| compound | symmetry | theory | result |
|---|---|---|---|
| C2H6TeSBr4 | P-1 | r2SCAN+rVV10 | minimum carbon–hydrogen bond distance d$_{min}$ 1.09 Å; minimum carbon–sulfur bond distance d$_{min}$ 1.80 Å; minimum tellurium–bromine bond distance d$_{min}$ 2.56 Å |
| Co6Ni5Pt | Immm | r2SCAN meta-GGA | closest Co–Co contact distance 2.42 Å; minimum cobalt–nickel bond distance d$_{min}$ 2.43 Å; closest Ni–Ni contact distance 2.43 Å; minimum nickel–platinum bond distance d$_{min}$ 2.52 Å |